DFT results

Task: estimate the LAK on r²SCAN geometries result for an O atom (bonded to 1 Ga and 3 Zn; 3.28 Å from the defect) at interstitial H (charge -1; as a hydroxyl; nearest metals Zn at 2.4 Å, Zn at 2.5 Å, Ga at 2.8 Å, Ga at 2.9 Å and Zn at 2.9 Å) in amorphous phase of In-Ga-Zn-O with 1:3:6 cation stoichiometry (remark: such values missed their lab check; a learned potential made the glass; it may ionize in a larger cell; metals trap two of the electrons, and in HSE06 such forms are almost never as stable as charge +1).
Answer: oxygen-17 quadrupolar coupling C_Q 2.36 MHz

Q: What does r²SCAN give for an O atom (bonded to 3 Ga; 3.67 Å from the defect) at an O vacancy (charge +2; the missing O was bonded to 3 Ga; nearest metals Ga at 2.0 Å, Ga at 2.1 Å, Ga at 2.7 Å, Ga at 3.0 Å and Ga at 3.0 Å) in amorphous-phase Ga$_2$O$_3$ (remark: such values missed their lab check; a learned potential made the glass)?
A: The oxygen-17 quadrupolar coupling C_Q is 2.98 MHz and the quadrupole asymmetry parameter η is 0.58.

Q: What does LAK on r²SCAN geometries give for an O atom (bonded to 3 In and 1 Ga; 2.97 Å from the defect) at an O vacancy holding one H (charge +1; as H on metal; the missing O was bonded to 2 In and 1 Ga; nearest metals In at 2.1 Å, In at 2.1 Å, Ga at 2.8 Å, Zn at 3.7 Å and Ga at 3.9 Å) in amorphous In-Ga-Zn oxide (In:Ga:Zn = 2:1:1) (remark: such values missed their lab check; a learned potential made the glass; includes a lasting rearrangement of the glass)?
A: The oxygen-17 quadrupolar coupling C_Q is -3.24 MHz.

Task: estimate the r²SCAN result for an O atom (bonded to 2 In and 1 Ga; 3.17 Å from the defect) at an O vacancy holding one H (charge +1; as H on metal; the missing O was bonded to 2 In and 1 Ga; nearest metals Ga at 1.9 Å, In at 2.3 Å, In at 2.6 Å, Zn at 2.8 Å and In at 3.1 Å) in non-crystalline InGaZnO$_4$ formed by cooling at 270 kelvin per picosecond (remark: such values missed their lab check; a learned potential made the glass).
Answer: oxygen-17 quadrupolar coupling C_Q 4.40 MHz and quadrupole asymmetry parameter η 0.60

Task: estimate the LAK on r²SCAN geometries result for an O atom (bonded to 2 Ga and 1 Zn at 1.81 to 2.07 Å) (the lower in coupling of 2 such) in amorphous phase of In-Ga-Zn-O with 1:3:2 cation stoichiometry (defect-free, quenched sample 7) (remark: such values missed their lab check; a learned potential made the glass).
Answer: oxygen-17 quadrupolar coupling C_Q 3.62 MHz

Task: estimate the r²SCAN result for an O atom (bonded to 1 In and 2 Ga; 3.46 Å from the defect) at an O vacancy holding one H (charge +1; as H on metal; the missing O was bonded to 1 In and 3 Ga; nearest metals Ga at 2.1 Å, Ga at 2.1 Å, In at 2.2 Å, Ga at 2.4 Å and Ga at 3.2 Å) in In-Ga-O in the amorphous phase (In:Ga at. ratio 1:2) (remark: such values missed their lab check; a learned potential made the glass).
Answer: oxygen-17 quadrupolar coupling C_Q 5.38 MHz and quadrupole asymmetry parameter η 0.63

Q: What does HSE06 on r²SCAN geometries give for an O atom (bonded to 1 In, 1 Ga and 1 Zn; 3.95 Å from the defect) at interstitial H (charge +1; as a hydroxyl; nearest metals In at 2.5 Å, Zn at 2.5 Å, In at 2.7 Å, In at 2.7 Å and Zn at 2.7 Å) in amorphous phase of In-Ga-Zn-O with 1:1:2 cation stoichiometry (remark: such values missed their lab check; a learned potential made the glass)?
A: The oxygen-17 quadrupolar coupling C_Q is 4.97 MHz.

Task: estimate the r²SCAN result for an O atom (bonded to 3 In and 1 Ga; 3.18 Å from the defect) at an O vacancy holding one H (charge -1; as H on metal; the missing O was bonded to 1 In, 1 Ga and 2 Zn; nearest metals Zn at 1.9 Å, Ga at 1.9 Å, Zn at 2.4 Å, In at 3.2 Å and Ga at 3.4 Å) in amorphous phase of In-Ga-Zn-O with 3:1:2 cation stoichiometry (remark: such values missed their lab check; a learned potential made the glass; it may ionize in a larger cell; metals trap two of the electrons, and in HSE06 such forms are almost never as stable as charge +1).
Answer: oxygen-17 quadrupolar coupling C_Q -3.80 MHz and quadrupole asymmetry parameter η 0.30

Q: What does r²SCAN give for an O atom (bonded to 4 In; 3.17 Å from the defect) at an O vacancy (charge +2; the missing O was bonded to 3 In; nearest metals In at 2.1 Å, In at 2.3 Å, In at 2.5 Å, In at 2.9 Å and In at 3.4 Å) in amorphous phase of In-Ga-Zn-O with 10:1:1 cation stoichiometry (remark: such values missed their lab check; a learned potential made the glass)?
A: The oxygen-17 quadrupolar coupling C_Q is 3.66 MHz and the quadrupole asymmetry parameter η is 0.19.

Q: What does r²SCAN give for an O atom (bonded to 3 In; 3.11 Å from the defect) at an O vacancy (charge 0; the missing O was bonded to 3 In and 1 Ga; nearest metals Ga at 1.6 Å, In at 1.9 Å, In at 2.4 Å, In at 2.4 Å and Ga at 3.5 Å) in amorphous phase of In-Ga-Zn-O with 2:1:2 cation stoichiometry (remark: such values missed their lab check; a learned potential made the glass)?
A: The oxygen-17 quadrupolar coupling C_Q is 6.22 MHz and the quadrupole asymmetry parameter η is 0.22.

Task: estimate the HSE06 on r²SCAN geometries result for an O atom (bonded to 2 In, 1 Ga and 1 Zn; 2.76 Å from the defect) at an O vacancy holding one H (charge -1; as H on metal; the missing O was bonded to 2 In and 1 Zn; nearest metals In at 2.0 Å, Zn at 2.3 Å, In at 2.5 Å, Ga at 2.8 Å and Ga at 3.4 Å) in amorphous phase of In-Ga-Zn-O with 3:2:1 cation stoichiometry (remark: such values missed their lab check; a learned potential made the glass; it may ionize in a larger cell; metals trap two of the electrons, and in HSE06 such forms are almost never as stable as charge +1).
Answer: oxygen-17 quadrupolar coupling C_Q 1.81 MHz

Q: What does LAK on r²SCAN geometries give for an O atom (bonded to 2 In and 1 Ga; 2.89 Å from the defect) at an O vacancy (charge 0; the missing O was bonded to 2 In and 1 Ga; nearest metals In at 1.8 Å, In at 2.3 Å, Ga at 3.0 Å, Ga at 3.1 Å and Ga at 3.3 Å) in In-Ga-O in the amorphous phase (In:Ga at. ratio 1:1) (remark: such values missed their lab check; a learned potential made the glass)?
A: The oxygen-17 quadrupolar coupling C_Q is 5.42 MHz.